{"formula": "4H-carborundum", "case": "Si-site Al next to Si-site vanadium, 4H polytype, charge -1, spin 1/2, on the hexagonal site of Si and the quasi-cubic site of Si, about Cs symmetry, nucleus: C with 3 Si at 1.87 Å and 1 V at 1.97 Å, 1.97 Å from the atom with the most spin, mean of 2 alike", "xc": "DD-PBE0 on HSE06 geometries", "A_iso(¹³C) [MHz]": -15.9, "¹³C anisotropic hyperfine parameter b (A∥ = a + 2b) [MHz]": 0.84, "Voronoi spin population of the atom [electrons]": -0.008}